Calculated properties

* amorphous In-Ga-Zn oxide (In:Ga:Zn = 5:1:3), O atom (bonded to 3 In and 1 Zn; to 4 In and 1 Zn without the defect; 2.68 Å from the defect) at interstitial H (charge -1; as H on metal; nearest metals In at 1.8 Å, In at 2.0 Å, Zn at 2.5 Å, Zn at 2.7 Å and In at 2.9 Å): LAK on r²SCAN geometries (remark: such values missed their lab check; a learned potential made the glass; usually not the lowest form at this charge) electric quadrupole coupling constant C_Q of the O-17 nucleus 3.08 MHz
* reaction of Ta(CH3)2Cl2F with HF to form Ta(CH3)Cl2F2 and CH4 in the gas phase: PBE0-D3(BJ)//ωB97X-D3(BJ) (remark: the same calculation in ωB97M-V missed its lab check on activation energies) activation enthalpy at 298 K relative to the separated reactants on the singlet surface 9.9 kJ/mol